Computed values

Formula & Symmetry & Case & Theory & Remark & Result \\
\hline
Al2Se3 & Cc & Si on Al's site, site 4a at 0 0.08 0 & r²SCAN+rVV10 with HSE06 band edges & - & ε(-/+) − E$_v$ 1.96 eV; E$_c$ − ε(-/+) 1.01 eV \\
AlN & - & Si–O complex (Si$_{Al}$–O$_{N}$) & DFT-r2SCAN & - & ε(0/2+) − E$_v$ 3.27 eV; ε(-/0) − E$_v$ 4.93 eV \\
(10$\bar{1}$0) CuGeNd$_3$S$_7$ surface & P6$_3$, no. 173 & terminated by S over S and Nd & DFT-r2SCAN & - & S surface-atom displacement along the outward normal, referenced to the slab center -0.03 angstrom \\
CaCo$_2$O$_4$ & Pnma, no. 62 & Ni on the Co site, 4c lattice site at (0.06, 0.25, 0.39) in reduced coordinates & r²SCAN with HSE06 band edges & - & ε(0/+) − E$_v$ 1.32 eV; E$_c$ − ε(0/+) 2.24 eV; ε(-/0) − E$_v$ 1.75 eV; E$_c$ − ε(-/0) 1.81 eV \\
BaMg2Se3 & Immm & (010) surface, ending in BaMg2Se3 over BaMg2Se3, from the bulk band edges & DFT-HSE06 & - & conduction band minimum below the vacuum level 2.9 eV \\
pyrite-type FeSe$_2$ & - & interstitial H, at the defect's most favorable μ limit & r²SCAN with HSE06 band edges & - & defect formation energy ΔH$_D$,q (q = +1, E$_F$ = E$_V$) 0.32 eV; defect formation energy ΔH$_D$,q (q = 0, E$_F$ = E$_V$) 1.89 eV \\
(010) AsMg$_2$N$_3$ surface & Cmc2$_1$, no. 36 & terminated by N over Mg$_2$As, from the bulk band edges & DFT-HSE06 & - & conduction band minimum below the vacuum level 1.8 eV \\
Nb3As & P42/n & (001) surface, ending in 2 Nb over NbAs & DFT-r2SCAN & - & work function Φ 3.5 eV \\
(010) wurtzite-derived N$_3$PZn$_2$ surface & - & terminated by N over Zn$_2$P & DFT-r2SCAN & - & specific surface energy 1.6 J/m² \\
(110) MgNb$_2$O$_4$ surface & Pbcm, no. 57 & terminated by Nb$_2$O over 3 O, from the bulk band edges & DFT-r2SCAN & - & E$_{vac}$ − E$_{VBM}$ 4.0 eV \\
(10$\bar{1}$) FeO$_6$Sr$_2$Ta surface & P2$_1$/c, no. 14 & terminated by 2 O over O, from the bulk band edges & DFT-HSE06 & - & conduction band minimum below the vacuum level 3.5 eV \\
GaIrS & Pmn21 & (110) surface, ending in GaS over Ir & DFT-r2SCAN & - & height of occupied surface states above the valence-band maximum (VBM) 0.21 eV; energy of the lowest unoccupied surface state below the CBM 0.50 eV; average surface stress (f$_{xx}$ + f$_{yy}$)/2 (positive in tension) 1.3 N/m \\
Ga2TeSe2 & I41md & Te on Ga's site & DFT-HSE06 & From another starting structure this defect rearranged the whole cell, so a lower form exists, its energies are upper limits, and its levels may be wrong & ε(3-/-) − E$_v$ 1.90 eV; E$_c$ − ε(3-/-) 0.62 eV \\
Dy2O3 & P-3m1 & (0001) surface, ending in O over Dy, from the bulk band edges & DFT-HSE06 & 4f levels left out & conduction band minimum below the vacuum level 1.4 eV \\
(10$\bar{1}$0) CaO$_6$SnTe surface & P$\bar{3}$1c, no. 163 & terminated by Sn (out of SnTe) over 2 O, 2 O, Te (out of SnTe) and 2 O, from the bulk band edges & DFT-r2SCAN & - & conduction band minimum below the vacuum level 2.1 eV \\
NbCoIrZn & F-43m & (111) surface, ending in half a plane of Co over Zn and, on the other side, ending in half a plane of Co over Nb & DFT-r2SCAN & - & average surface formation energy 2.46 J/m²; mean surface stress (f$_{xx}$ + f$_{yy}$)/2 (tension positive) 1.8 N/m \\
Hf$_{0.875}$Sn$_{0.125}$O$_2$ & P2$_1$/c, no. 14 & random solid solution & DFT-r2SCAN & - & heat of mixing 18.5 meV atom⁻¹; regular-solution interaction parameter 0.508 eV per shared site; density 9.71 g/cc; V/V$_{Vegard}$ − 1 -0.2 % \\
AsGa & - & vacancy–N complex (v$_{As}$–N$_{As}$) & DFT-HSE06 & N_As–v_As can rearrange into a lower defect; shallow levels aren't counted & most positive stable net charge 3 e; lowest charge at which the defect is stable -1 e \\
CuS$_7$SiY$_3$ & P6$_3$, no. 173 & Cu-on-Y antisite, at the defect's most favorable μ limit & r²SCAN with HSE06 band edges & further charges may be stable & formation energy with the Fermi level at midgap 1.22 eV \\
SiC & - & Ti migration by the interstitial mechanism, 3C, charge +4 & RPA+ on r²SCAN's orbitals & this method missed its lab check & E$_m$ (3D) 3.63 eV \\
diamond cubic Si & Fd-3m & P on Si's site next to interstitial Ni & DFT-HSE06 & shallow levels aren't counted & most positive stable net charge 1 e; lowest charge at which the defect is stable 0 e \\
polar orthorhombic HfO$_2$ & Pca2$_1$, no. 29 & H–Si complex (H$_{i}$–Si$_{Hf}$) & DFT-HSE06 & - & E$_b$ (positive = bound) for Si$_{Hf}^{0}$ + H$_{i}^{+}$ -> (Si$_{Hf}$-H$_{i}$)$^{+}$ 0.82 eV; E$_b$ (positive = bound) for Si$_{Hf}^{0}$ + H$_{i}^{-}$ -> (Si$_{Hf}$-H$_{i}$)$^{-}$ 1.59 eV \\
O$_2$SSc$_2$ & P6$_3$/mmc, no. 194 & neutral missing O atom, at the O-rich extreme & DFT-r2SCAN & - & E$_f$ (unrelaxed) 6.42 eV; change in total magnetic moment 0.0 μB \\
(100) α-O$_2$Te surface & P4$_1$2$_1$2, no. 92 & terminated by Te over O, from the bulk band edges & DFT-HSE06 & - & conduction band minimum below the vacuum level 2.3 eV \\